{"compound": "AlN (aluminum nitride)", "system": "pair made of a silicon dopant on an aluminum site and a magnesium dopant on an aluminum site, charge +1, spin 1/2, about C1 symmetry, nucleus: Al with 4 N at 1.87 to 1.91 Å, 1.91 Å from the atom with the most spin", "method": "PBEsol on HSE06 geometries", "²⁷Al quadrupolar coupling constant [MHz]": 4.64, "net spin within the atom's Voronoi cell [electrons]": -0.001}
{"compound": "θ-aluminum oxide", "space_group": "C2/m", "system": "pair made of an aluminum vacancy and a nitrogen dopant on an oxygen site, charge -1, spin 1/2, on the Al site with 4 O at a mean 1.77 Å and the O site with 3 Al at a mean 1.79 Å, about C1 symmetry, nucleus: Al with 5 O at 1.82 to 1.97 Å and 1 N at 2.02 Å, part of the defect, 2.02 Å from the atom with the most spin", "method": "PBEsol on HSE06 geometries", "remark": "this charge is never the stable one; the sign means little, as η is near 1", "²⁷Al quadrupolar coupling constant [MHz]": -5.26}